Simulation summary

Formula & Space group & Theory & Remark & Result \\
\hline
NH4Li(NH3)4PNH2S3·NH3 & P-1, No. 2 & r²SCAN+rVV10 & - & electron effective mass at 20° from [110] 0.54 m0; electron effective mass at 20° from the normal to the ac plane 0.70 m0; effective electron mass at 10° to the ab-plane normal 1.0 m0 \\
SSeZr & P21/m, No. 11 & r²SCAN+rVV10 shifted to the HSE06 gap & - & calculated absorption onset energy minus bandgap 0.71 eV; direct-transition absorption onset at α = 10 × 10⁴ cm⁻¹ 2.14 eV; α_dir(589 nm) 5.8 per μm; photovoltaic efficiency limit of a 0.5 μm film from direct optical transitions 14.6 % \\
Ni2PtZr & P4/mmm, No. 123 & r2SCAN & - & 4d orbital population per Zr atom (occupied states) 3.1; mean energy of the filled zirconium 4d states measured from the Fermi level -4.08 eV; 3d orbital population per Ni atom (occupied states) 8.9; mean energy of the filled nickel 3d states measured from the Fermi level -2.55 eV; 5d orbital population per Pt atom (occupied states) 8.9; mean energy of the filled platinum 5d states measured from the Fermi level -4.78 eV \\
Mn6Ni16P7 & Fm-3m, No. 225 & r2SCAN & - & ⟨q_Bader⟩(Mn) 0.81 e; ⟨q_Bader⟩(Ni) -0.08 e; ⟨q_Bader⟩(P) -0.52 e \\
Al4Ge2RuY2 & I4/mmm, No. 139 & r2SCAN & - & calculated energy band gap 0.00 eV \\
La4P5Y & I4/m, No. 87 & r²SCAN+rVV10 & - & DOS(EF) 0.027 per eV per atom \\
AlAu3Ga & Pmmn, No. 59 & r2SCAN & - & ρλ figure of merit along the worst transport axis 17.8 ×10⁻¹⁶ Ω m² \\
BiCl3KNO3 & P21/c, No. 14 & r²SCAN shifted to the HSE06 gap with spin–orbit coupling & - & refractive index along the b axis at 589 nm 1.91; n(589 nm) at 17° from the a axis 1.95; principal index of refraction at λ = 589 nm with vibration direction 30° from c 1.97 \\
FePt6Ta2 & C2/m, No. 12 & r2SCAN & - & nearest-neighbour bond length d(Ta–Pt) 2.66 Å; Pt–Pt nearest-neighbor distance 2.67 Å; nearest-neighbour bond length d(Fe–Pt) 2.70 Å \\
InMg3Zn8 & P3m1, No. 156 & r2SCAN & - & unscreened Drude plasma energy 6.06 eV; minimum unscreened plasma energy over polarizations 5.98 eV; lowest plasmon frequency 12.00 eV; plasmonic quality factor −ε1/ε2 at 633 nm 1.0; αs (opaque sample) 18 %; T_vis of a 10 nm film 10 % \\
C9H14CdN3NaO10 & P-1 & r²SCAN+rVV10 & - & bulk/shear modulus ratio 2.62; longitudinal speed of sound 4.32 km s⁻¹; S-wave velocity VS 2.17 km s⁻¹; mean acoustic wave velocity 2.44 km s⁻¹; Debye temperature θD 348 K; κ_min 1.1 W m-1 K-1 \\
Hf2MoZn & P4/mmm, No. 123 & r2SCAN & - & ρλ figure of merit along the worst transport axis 13.7 ×10⁻¹⁶ Ω m² \\
AlDyZn & P63/mmc, No. 194 & r2SCAN & - & mean atomic volume 20.5 Å³ per atom \\
Cs2Mn(SO4)2·6H2O & P21/c & r²SCAN+U & - & hole effective mass at 20° from the a axis 36 m0 \\
CrCsO4Rb2 & I-42m, No. 121 & r²SCAN+U & - & 5p orbital population per Cs atom (occupied states) 5.9; DOS-weighted average of E − E_VBM over occupied Cs 5p states -9.67 eV; 4p orbital population per Rb atom (occupied states) 5.9; DOS-weighted average of E − E_VBM over occupied Rb 4p states -11.67 eV; 3d orbital population per Cr atom (occupied states) 4.0; DOS-weighted average of E − E_VBM over occupied Cr 3d states -4.87 eV \\
Br4I2SeTl2 & I4/m, No. 87 & r²SCAN+rVV10 & - & hole effective mass in the ab plane 1.2 m0; hole effective mass along the c axis 1.9 m0 \\
AsBa2GaGe & P21/m, No. 11 & r²SCAN+rVV10 & - & mean energy of the filled germanium 4s states measured from the Fermi level -7.81 eV; 4p orbital population per Ge atom (occupied states) 3.5; mean energy of the filled germanium 4p states measured from the Fermi level -1.61 eV; 4s orbital population per As atom (occupied states) 1.7; mean energy of the filled arsenic 4s states measured from the Fermi level -10.02 eV; 4p orbital population per As atom (occupied states) 4.6 \\
Mo2O8RbY & P-3m1, No. 164 & r2SCAN & - & mean Bader basin volume V_Bader of Rb 26.7 Å³; mean Bader basin volume V_Bader of Y 12.7 Å³; mean Bader basin volume V_Bader of Mo 11.6 Å³; mean Bader basin volume V_Bader of O 20.0 Å³ \\
Ir3La2P4Ru & P-4m2, No. 115 & r2SCAN & - & plasma frequency ωp 3.54 eV; root-mean-square Fermi velocity 4.62 ×10⁵ m/s; ρ0 × λ 19.2 ×10⁻¹⁶ Ω m²; lowest plasma frequency ωp 2.14 eV; ħω_p (max) 4.06 eV; ρλ product along the best axis 14.6 ×10⁻¹⁶ Ω m² \\
AlPd4Sn2Sr & R-3m, No. 166 & r2SCAN & - & EFG tensor eigenvalue Vzz for Sr -1.71 ×10²¹ V/m²; asymmetry parameter of the electric field gradient at Sr 0.00; magnitude of CQ(Sr) 12.6 MHz; frequency of the uppermost Sr NQR line 2.10 MHz; EFG tensor eigenvalue Vzz for Al -0.88 ×10²¹ V/m²; asymmetry parameter of the electric field gradient at Al 0.00 \\
SnTe5Tl2 & I4/mcm, No. 140 & r²SCAN+rVV10 & - & mean atomic volume 33.4 Å³ per atom \\
LiCaCoF6 & C2/c & r²SCAN+U & - & magnitude of CQ(Ca) 1.18 MHz; frequency of the uppermost Ca NQR line 0.250 MHz; EFG tensor eigenvalue Vzz for Co 24.1 ×10²¹ V/m²; asymmetry parameter of the electric field gradient at Co 0.09; magnitude of CQ(Co) 245 MHz; frequency of the uppermost Co NQR line 52.4 MHz \\
AlMg2Pd2 & C2/c, No. 15 & r2SCAN & - & N_4d(EF) of Pd in states/(eV·Pd atom) 0.13; N_3p(EF) of Al in states/(eV·Al atom) 0.59 \\
La3Pt2Sn4 & C2/m & r2SCAN & - & CIE L* 75; CIE a* 0.00; CIELAB yellow-blue coordinate b* 3; chroma in the CIE L*a*b* colour space 3 \\
La14YZr & P4/mmm, No. 123 & r2SCAN & - & B0 25 GPa \\
Al2CrCu & P4/mmm, No. 123 & r2SCAN & - & real part ε1 of the complex permittivity for 633 nm light 3.7; absorptive part ε2 of the complex permittivity for 633 nm light 26 \\
ordered Sn0.5Si0.5Se2 & P-42c, No. 112 & r²SCAN+rVV10 & - & hull distance 33 meV per atom; cohesive energy of the solid 3.62 eV atom⁻¹; calculated density 4.62 g cm⁻³; SOC-corrected formation energy -0.438 eV atom⁻¹ \\
C11H6O3 & C2/c & r²SCAN+rVV10 & - & mean Bader basin volume V_Bader of C 9.7 Å³; mean Bader basin volume V_Bader of H 6.5 Å³; mean Bader basin volume V_Bader of O 16.4 Å³ \\
Sc5MgIn2 & Amm2 & r2SCAN & - & N_3d(EF) of Sc in states/(eV·Sc atom) 0.99; N_5s(EF) of In in states/(eV·In atom) 0.009; N_5p(EF) of In in states/(eV·In atom) 0.21 \\
Fe4IrW & F-43m, No. 216 & r2SCAN & - & N(EF) with SOC 0.64 per eV per atom; spin-orbit-corrected cohesive energy E_coh 5.37 eV atom⁻¹ \\
F10PbRa4 & R-3m, No. 166 & r2SCAN & - & conduction-band density-of-states effective mass 0.54 m0; effective density of states at the conduction band edge at 300 K 9.8e+18 per cm³; energy offset of the second conduction band from the first 0.37 eV; valence-band hole effective mass 5.8 m0; density-of-states mass md* for holes 14 m0; effective valence band density of states (300 K) 1.3e+21 per cm³ \\
CaLa2Mg9 & R-3m, No. 166 & r2SCAN & metallic, and in good metals electrons carry most of the heat & bulk/shear modulus ratio 1.86; longitudinal speed of sound 4.71 km s⁻¹; S-wave velocity VS 2.64 km s⁻¹; mean acoustic wave velocity 2.93 km s⁻¹; Debye temperature θD 289 K; κ_min 0.61 W m-1 K-1 \\